1. CaSr₂BaSe₄ in P2/m, #10, neutral Ca_{Sr} (site 1 of 2), supercell size: 32 atoms: PBEsol calculated largest spacing between adjacent energy levels near the Fermi level 1.907 eV, calculated E_LUMO − E_HOMO 1.907 eV
2. CaLaNiCu in Amm2, (110) surface, 4.3 Å film: LDA (remark: doubtful: it includes the strain energy of another functional's geometry) surface energy σ 0.99 J/m2
3. Sr2Zn3Al4Si in P-4m2, neutral Si interstitial, 30-atom cell: r2SCAN-L average DOS within approximately ±0.4 eV of the Fermi level 0.319 states/eV per atom
4. MnTe in I4̄m2, #119, Bi_{Te}, sublattice concentration 1/16: PBEsol calculated largest spacing between adjacent energy levels near the Fermi level 0.624 eV, calculated E_LUMO − E_HOMO 0.000 eV [lab value: undoped MnTe (B8, P63/mmc): optical gap 1.3 eV]
5. AlGdO₃ perovskite: HSE06 magnetization M 1.40 μB/atom
6. AgZrHf in P4/nmm, #129, neutral V_{Zr}, 24-site supercell, all Δμ = 0 relative to the elemental phases: MS1 (remark: doubtful: it includes the strain energy of another functional's geometry) ΔEf 2.67 eV
7. Sn5GeSi4 in Cm, P substituting for Si (next to 4 Sn), 1 in 12: WC calculated E_LUMO − E_HOMO 0.000 eV
8. Al₄Ga₃Ba₂Ge in P4̄m2, #115, neutral Ga_{Al} (site 3 of 3), supercell size: 40 atoms: HSE03 average DOS within approximately ±0.4 eV of the Fermi level 0.233 states/eV per atom
9. Ni₂Ti₁₃ in P1̄, #2: HISS calculated band-gap energy 0.00 eV
10. Ti5In4Ga in P4/mmm, (110) surface, 4.1 Å film: r2SCAN+D3(BJ)-ATM surface energy σ 1.62 J/m2
11. HgCs₂F₅ in P4/mmm, #123, neutral V_{F} (5-fold site), 32-site supercell, all Δμ = 0 relative to the elemental phases: PET-MAD-S 1.6 (machine-learned potential) ΔEf 1.28 eV
12. PtTaSe₃Te in Cm, #8, Nb_{Ta}, x_Nb = 16.7%: HSE06+D3(BJ) (remark: doubtful: the cell isn't fully relaxed) average DOS within approximately ±0.4 eV of the Fermi level 0.340 states/eV per atom